Crystal  Symmetry  Theory  Frequency of the lowest Γ-point optical mode (negative values denote imaginary frequencies) [cm-1]
CTi2  P-3m1  GFN1-xTB (tight binding)  206.3
RuWCN  Amm2  PBEsol  -81.42